{"formula": "indium phosphide", "sg": "F-43m", "case": "under a constant hydrostatic pressure of 4 GPa, in tension along [111], other stresses relaxed, stress and strain counted from the hydrostatic state", "xc": "r²SCAN", "strain perpendicular to both the pulling direction and [1-10] at 1% axial extension [%]": -0.3, "strain perpendicular to both the pulling direction and [1-10] at 2.5% axial extension [%]": -0.7, "strain perpendicular to both the pulling direction and [1-10] at 5% axial extension [%]": -1.3, "strain perpendicular to both the pulling direction and [1-10] at 7.5% axial extension [%]": -1.8, "strain perpendicular to both the pulling direction and [1-10] at 10% axial extension [%]": -2.2, "strain perpendicular to both the pulling direction and [1-10] at 12.5% axial extension [%]": -2.6}
{"formula": "gallium arsenide", "sg": "F-43m", "case": "ordered P-for-As substitution (1 per 8 As sites), neutral Ga8As7P cell of symmetry F-43m, in tension along [111], other stresses relaxed", "xc": "r²SCAN", "transverse strain along [1-10] at 1% tensile strain [%]": -0.2, "transverse strain along [1-10] at 2.5% tensile strain [%]": -0.4, "transverse strain along [1-10] at 5% tensile strain [%]": -0.7, "transverse strain along [1-10] at 7.5% tensile strain [%]": -1.0, "transverse strain along [1-10] at 10% tensile strain [%]": -1.2, "transverse strain along [1-10] at 12.5% tensile strain [%]": -1.3}
{"formula": "aluminum oxide", "sg": "R-3c", "case": "corundum-type structure, in compression along [0001], other stresses relaxed", "xc": "r²SCAN", "ε_trans (⊥ load, ⊥ [2-1-10]) at ε_axial = −0.8% [%]": 0.2, "ε_trans (⊥ load, ⊥ [2-1-10]) at ε_axial = −2% [%]": 0.4, "ε_trans (⊥ load, ⊥ [2-1-10]) at ε_axial = −4% [%]": 0.8, "ε_trans (⊥ load, ⊥ [2-1-10]) at ε_axial = −6% [%]": 1.3, "ε_trans (⊥ load, ⊥ [2-1-10]) at ε_axial = −8% [%]": 1.8, "ε_trans (⊥ load, ⊥ [2-1-10]) at ε_axial = −10% [%]": 2.3}
{"formula": "molybdenum disilicide", "sg": "I4/mmm", "case": "C11b structure, under a constant hydrostatic tension of 2 GPa, in tension along [001], other stresses relaxed, stress and strain counted from the hydrostatic state", "xc": "r²SCAN", "strain perpendicular to both the pulling direction and [100] at 1% axial extension [%]": -0.2, "strain perpendicular to both the pulling direction and [100] at 2.5% axial extension [%]": -0.4, "strain perpendicular to both the pulling direction and [100] at 5% axial extension [%]": -0.8, "strain perpendicular to both the pulling direction and [100] at 7.5% axial extension [%]": -1.1}
{"formula": "silicon", "sg": "Fd-3m", "case": "under a constant hydrostatic pressure of 4 GPa, in tension along [111], other stresses relaxed, stress and strain counted from the hydrostatic state", "xc": "r²SCAN", "transverse strain along [1-10] at 15% tensile strain [%]": -2.1, "transverse strain along [1-10] at 17.5% tensile strain [%]": -2.2, "transverse strain along [1-10] at 20% tensile strain [%]": -2.5, "transverse strain along [1-10] at 22.5% tensile strain [%]": -2.6, "transverse strain along [1-10] at 25% tensile strain [%]": -2.9}
{"formula": "BTO", "sg": "P4mm", "case": "tetragonal perovskite structure, in tension along [001], other stresses relaxed", "xc": "r²SCAN", "remark": "in r2SCAN the structure is unstable, or nearly so, even before it's strained; the structure may change to another form before the highest stress", "transverse strain along [100] at 42.5% tensile strain [%]": -7.1, "transverse strain along [100] at 45% tensile strain [%]": -7.3, "transverse strain along [100] at 47.5% tensile strain [%]": -7.4, "transverse strain along [100] at 50% tensile strain [%]": -7.5, "transverse strain along [100] at 52.5% tensile strain [%]": -7.3, "transverse strain along [100] at 53.6% tensile strain [%]": -7.2}
{"formula": "titanium aluminide", "sg": "P4/mmm", "case": "L10 structure, in tension along [001], other stresses relaxed", "xc": "r²SCAN", "transverse strain along [100] at 1% tensile strain [%]": -0.3, "transverse strain along [100] at 2.5% tensile strain [%]": -0.8, "transverse strain along [100] at 5% tensile strain [%]": -1.5, "transverse strain along [100] at 7.5% tensile strain [%]": -2.1, "transverse strain along [100] at 10% tensile strain [%]": -2.8, "transverse strain along [100] at 12.5% tensile strain [%]": -3.3}
{"formula": "calcium fluoride", "sg": "Fm-3m", "case": "fluorite-type structure, in tension along [110], other stresses relaxed", "xc": "r²SCAN", "strain perpendicular to both the pulling direction and [001] at 1% axial extension [%]": -0.5, "strain perpendicular to both the pulling direction and [001] at 2.5% axial extension [%]": -1.1, "strain perpendicular to both the pulling direction and [001] at 5% axial extension [%]": -2.2, "strain perpendicular to both the pulling direction and [001] at 7.5% axial extension [%]": -3.1, "strain perpendicular to both the pulling direction and [001] at 10% axial extension [%]": -4.0}
{"formula": "CoSi2", "sg": "Fm-3m", "case": "fluorite-type structure, under a constant hydrostatic tension of 2 GPa, in tension along [111], other stresses relaxed, stress and strain counted from the hydrostatic state", "xc": "r²SCAN", "remark": "the structure may change to another form before the highest stress", "transverse strain along [1-10] at 22.5% tensile strain [%]": -4.9}
{"formula": "aluminum", "sg": "Fm-3m", "case": "in compression along [111], other stresses relaxed", "xc": "r²SCAN", "ε_trans (⊥ load, ⊥ [1-10]) at ε_axial = −12% [%]": 5.7}
{"formula": "PtAl2", "sg": "Fm-3m", "case": "fluorite-type structure, in tension along [100], other stresses relaxed", "xc": "r²SCAN", "remark": "past the first instability in r2SCAN", "strain perpendicular to both the pulling direction and [010] at 25% axial extension [%]": -8.3, "strain perpendicular to both the pulling direction and [010] at 27.5% axial extension [%]": -8.8, "strain perpendicular to both the pulling direction and [010] at 30% axial extension [%]": -9.4, "strain perpendicular to both the pulling direction and [010] at 32.5% axial extension [%]": -9.8, "strain perpendicular to both the pulling direction and [010] at 35% axial extension [%]": -10.1, "strain perpendicular to both the pulling direction and [010] at 37.5% axial extension [%]": -10.5}
{"formula": "iridium", "sg": "Fm-3m", "case": "in tension along [221], other stresses relaxed", "xc": "r²SCAN", "remark": "past the first instability in r2SCAN", "transverse strain along [1-10] at 7.5% tensile strain [%]": -1.0, "transverse strain along [1-10] at 8.8% tensile strain [%]": -1.2, "transverse strain along [1-10] at 10% tensile strain [%]": -1.4, "transverse strain along [1-10] at 11.2% tensile strain [%]": -1.6, "transverse strain along [1-10] at 12.5% tensile strain [%]": -1.8}
{"formula": "carbon", "sg": "Fd-3m", "case": "under a constant hydrostatic pressure of 4 GPa, in tension along [100], other stresses relaxed, stress and strain counted from the hydrostatic state", "xc": "r²SCAN", "strain perpendicular to both the pulling direction and [010] at 1% axial extension [%]": -0.1, "strain perpendicular to both the pulling direction and [010] at 2.5% axial extension [%]": -0.2, "strain perpendicular to both the pulling direction and [010] at 5% axial extension [%]": -0.4, "strain perpendicular to both the pulling direction and [010] at 7.5% axial extension [%]": -0.5, "strain perpendicular to both the pulling direction and [010] at 10% axial extension [%]": -0.6, "strain perpendicular to both the pulling direction and [010] at 12.5% axial extension [%]": -0.5}
{"formula": "W", "sg": "Im-3m", "case": "in compression along [100], other stresses relaxed", "xc": "r²SCAN", "lateral strain in the [010] direction at 10.9% axial compression [%]": 4.0, "lateral strain in the [010] direction at 12% axial compression [%]": 4.8, "lateral strain in the [010] direction at 14% axial compression [%]": 7.1}
{"formula": "Rh", "sg": "Fm-3m", "case": "under a constant hydrostatic pressure of 8 GPa, in tension along [111], other stresses relaxed, stress and strain counted from the hydrostatic state", "xc": "r²SCAN", "remark": "run without spin, though a magnetic state lies lower at the highest stress; past the first instability in r2SCAN", "strain perpendicular to both the pulling direction and [1-10] at 25% axial extension [%]": -3.4, "strain perpendicular to both the pulling direction and [1-10] at 27.5% axial extension [%]": -3.7}
{"formula": "indium arsenide", "sg": "F-43m", "case": "in tension along [110], other stresses relaxed", "xc": "r²SCAN", "transverse strain along [001] at 1% tensile strain [%]": -0.5, "transverse strain along [001] at 2.5% tensile strain [%]": -1.4, "transverse strain along [001] at 5% tensile strain [%]": -2.8, "transverse strain along [001] at 7.5% tensile strain [%]": -4.4, "transverse strain along [001] at 10% tensile strain [%]": -5.9, "transverse strain along [001] at 12.5% tensile strain [%]": -7.6}
{"formula": "aluminum nitride", "sg": "P63mc", "case": "ordered Sc-for-Al substitution (1 per 4 Al sites), wurtzite structure, neutral Al3ScN4 cell of symmetry P3m1, Sc fills whole (0001) planes, in tension along [0001], other stresses relaxed", "xc": "r²SCAN", "strain perpendicular to both the pulling direction and [2-1-10] at 1% axial extension [%]": -0.3, "strain perpendicular to both the pulling direction and [2-1-10] at 2.5% axial extension [%]": -0.6, "strain perpendicular to both the pulling direction and [2-1-10] at 5% axial extension [%]": -1.1, "strain perpendicular to both the pulling direction and [2-1-10] at 7.5% axial extension [%]": -1.4, "strain perpendicular to both the pulling direction and [2-1-10] at 10% axial extension [%]": -1.7, "strain perpendicular to both the pulling direction and [2-1-10] at 12.5% axial extension [%]": -1.9}
{"formula": "iron", "sg": "Im-3m", "case": "in tension along [111], other stresses relaxed", "xc": "PBEsol", "strain perpendicular to both the pulling direction and [1-10] at 15% axial extension [%]": -3.2, "strain perpendicular to both the pulling direction and [1-10] at 17.5% axial extension [%]": -3.7, "strain perpendicular to both the pulling direction and [1-10] at 20% axial extension [%]": -4.1, "strain perpendicular to both the pulling direction and [1-10] at 22.5% axial extension [%]": -4.5}
{"formula": "gallium nitride", "sg": "P63mc", "case": "ordered Al-for-Ga substitution (1 per 2 Ga sites), wurtzite structure, neutral GaAlN2 cell of symmetry P3m1, Al fills whole (0001) planes, in tension along [0001], other stresses relaxed", "xc": "r²SCAN", "transverse strain along [2-1-10] at 1% tensile strain [%]": -0.2, "transverse strain along [2-1-10] at 2.5% tensile strain [%]": -0.4, "transverse strain along [2-1-10] at 5% tensile strain [%]": -0.8, "transverse strain along [2-1-10] at 7.5% tensile strain [%]": -1.0, "transverse strain along [2-1-10] at 10% tensile strain [%]": -1.2, "transverse strain along [2-1-10] at 12.5% tensile strain [%]": -1.3}
{"formula": "molybdenum", "sg": "Im-3m", "case": "under a constant hydrostatic tension of 2 GPa, in tension along [100], other stresses relaxed, stress and strain counted from the hydrostatic state", "xc": "r²SCAN", "transverse strain along [010] at 15% tensile strain [%]": -4.1}
{"formula": "ruthenium", "sg": "P63/mmc", "case": "in tension along [0001], other stresses relaxed", "xc": "r²SCAN", "remark": "past the first instability in r2SCAN", "transverse strain along [2-1-10] at 22.5% tensile strain [%]": -3.7}
{"formula": "nickel monoaluminide", "sg": "Pm-3m", "case": "under a constant hydrostatic pressure of 8 GPa, in tension along [100], other stresses relaxed, stress and strain counted from the hydrostatic state", "xc": "r²SCAN", "remark": "past the first instability in r2SCAN", "strain perpendicular to both the pulling direction and [010] at 40% axial extension [%]": -10.9, "strain perpendicular to both the pulling direction and [010] at 42.5% axial extension [%]": -11.2, "strain perpendicular to both the pulling direction and [010] at 45% axial extension [%]": -11.3, "strain perpendicular to both the pulling direction and [010] at 47.5% axial extension [%]": -11.5, "strain perpendicular to both the pulling direction and [010] at 50% axial extension [%]": -11.7, "strain perpendicular to both the pulling direction and [010] at 52.5% axial extension [%]": -11.8}
{"formula": "ruthenium aluminide", "sg": "Pm-3m", "case": "in tension along [221], other stresses relaxed", "xc": "r²SCAN", "remark": "run without spin, though a magnetic state lies lower at the highest stress; past the first instability in r2SCAN", "strain perpendicular to both the pulling direction and [1-10] at 15% axial extension [%]": -4.1, "strain perpendicular to both the pulling direction and [1-10] at 17.5% axial extension [%]": -4.7, "strain perpendicular to both the pulling direction and [1-10] at 20% axial extension [%]": -5.2, "strain perpendicular to both the pulling direction and [1-10] at 22.5% axial extension [%]": -5.8}
{"formula": "lithium niobate", "sg": "R3c", "case": "LiNbO3-type structure, in tension along [10-1-1], other stresses relaxed", "xc": "r²SCAN", "transverse strain along [-12-10] at 1% tensile strain [%]": -0.3, "transverse strain along [-12-10] at 2.5% tensile strain [%]": -0.7, "transverse strain along [-12-10] at 5% tensile strain [%]": -1.3, "transverse strain along [-12-10] at 7.5% tensile strain [%]": -1.7, "transverse strain along [-12-10] at 8.8% tensile strain [%]": -1.8, "transverse strain along [-12-10] at 10% tensile strain [%]": -1.8}
{"formula": "zirconium nitride", "sg": "Fm-3m", "case": "in tension along [100], other stresses relaxed", "xc": "r²SCAN", "strain perpendicular to both the pulling direction and [010] at 1% axial extension [%]": -0.2, "strain perpendicular to both the pulling direction and [010] at 2.5% axial extension [%]": -0.4, "strain perpendicular to both the pulling direction and [010] at 5% axial extension [%]": -0.8, "strain perpendicular to both the pulling direction and [010] at 7.5% axial extension [%]": -1.1}
{"formula": "Cu", "sg": "Fm-3m", "case": "in tension along [111], other stresses relaxed", "xc": "r²SCAN", "strain perpendicular to both the pulling direction and [1-10] at 1% axial extension [%]": -0.3, "strain perpendicular to both the pulling direction and [1-10] at 2.5% axial extension [%]": -0.6, "strain perpendicular to both the pulling direction and [1-10] at 5% axial extension [%]": -1.1, "strain perpendicular to both the pulling direction and [1-10] at 7.5% axial extension [%]": -1.5, "strain perpendicular to both the pulling direction and [1-10] at 10% axial extension [%]": -1.8}
{"formula": "WSi2", "sg": "I4/mmm", "case": "C11b structure, under a constant hydrostatic pressure of 4 GPa, in tension along [100], other stresses relaxed, stress and strain counted from the hydrostatic state", "xc": "r²SCAN", "transverse strain along [010] at 1% tensile strain [%]": -0.2, "transverse strain along [010] at 2.5% tensile strain [%]": -0.6, "transverse strain along [010] at 5% tensile strain [%]": -1.2, "transverse strain along [010] at 7.5% tensile strain [%]": -1.8, "transverse strain along [010] at 10% tensile strain [%]": -2.4, "transverse strain along [010] at 12.5% tensile strain [%]": -3.0}
{"formula": "gallium(III) oxide", "sg": "C2/m", "case": "β-gallia-type structure, axes b < c < a, β = 104°, in tension along [10-1], other stresses relaxed", "xc": "r²SCAN", "strain perpendicular to both the pulling direction and [010] at 1% axial extension [%]": -0.3, "strain perpendicular to both the pulling direction and [010] at 2.5% axial extension [%]": -0.7, "strain perpendicular to both the pulling direction and [010] at 5% axial extension [%]": -1.3, "strain perpendicular to both the pulling direction and [010] at 7.5% axial extension [%]": -1.9, "strain perpendicular to both the pulling direction and [010] at 8.8% axial extension [%]": -2.1}
{"formula": "CoAl", "sg": "Pm-3m", "case": "in tension along [111], other stresses relaxed", "xc": "r²SCAN", "remark": "run without spin, though a magnetic state lies lower at the highest stress", "transverse strain along [1-10] at 15% tensile strain [%]": -2.6, "transverse strain along [1-10] at 17.5% tensile strain [%]": -3.1, "transverse strain along [1-10] at 20% tensile strain [%]": -3.5, "transverse strain along [1-10] at 22.5% tensile strain [%]": -4.0, "transverse strain along [1-10] at 25% tensile strain [%]": -4.4, "transverse strain along [1-10] at 27.5% tensile strain [%]": -4.8}
{"formula": "tantalum nitride", "sg": "Fm-3m", "case": "in tension along [111], other stresses relaxed", "xc": "r²SCAN", "remark": "in r2SCAN the structure is unstable, or nearly so, even before it's strained", "strain perpendicular to both the pulling direction and [1-10] at 1% axial extension [%]": -0.4, "strain perpendicular to both the pulling direction and [1-10] at 2.5% axial extension [%]": -1.1, "strain perpendicular to both the pulling direction and [1-10] at 5% axial extension [%]": -2.1, "strain perpendicular to both the pulling direction and [1-10] at 7.5% axial extension [%]": -3.0, "strain perpendicular to both the pulling direction and [1-10] at 10% axial extension [%]": -3.9, "strain perpendicular to both the pulling direction and [1-10] at 12.5% axial extension [%]": -4.8}
{"formula": "titanium", "sg": "P63/mmc", "case": "in tension along [2-1-10], other stresses relaxed", "xc": "r²SCAN", "remark": "in r2SCAN the structure is unstable, or nearly so, even before it's strained", "transverse strain along [0001] at 1% tensile strain [%]": -0.3, "transverse strain along [0001] at 2.5% tensile strain [%]": -0.7, "transverse strain along [0001] at 5% tensile strain [%]": -1.5, "transverse strain along [0001] at 6.2% tensile strain [%]": -2.2, "transverse strain along [0001] at 7.5% tensile strain [%]": -2.9}
{"formula": "germanium", "sg": "Fd-3m", "case": "under a constant hydrostatic pressure of 8 GPa, in tension along [100], other stresses relaxed, stress and strain counted from the hydrostatic state", "xc": "r²SCAN", "remark": "past the first instability in r2SCAN", "strain perpendicular to both the pulling direction and [010] at 22.5% axial extension [%]": -5.3, "strain perpendicular to both the pulling direction and [010] at 23.5% axial extension [%]": -5.7, "strain perpendicular to both the pulling direction and [010] at 25% axial extension [%]": -6.2, "strain perpendicular to both the pulling direction and [010] at 27.5% axial extension [%]": -7.5}